First-principles data

With PBEsol, we obtain for TaN (P63/mmc, no. 194) a DOS within ~0.4 eV of EF of 0.178 states/eV per atom.

With optB88-vdW, we obtain for Hf5TiC2N4 (P-3m1, no. 164) a DOS within ~0.4 eV of EF of 0.263 states/eV per atom.